Calculated properties

With PBEsol, we obtain for TaBi₂NaO₆ (R3) (under biaxial strain of +1.5% in the (101̄0) plane) (remark: without LO-TO splitting) a top zone-centre optical mode of 707 1/cm.
With SevenNet-0 (machine-learned potential), we obtain for Gd5In (P4/mmm) (remark: without LO-TO splitting) a top zone-centre optical mode of 93 1/cm.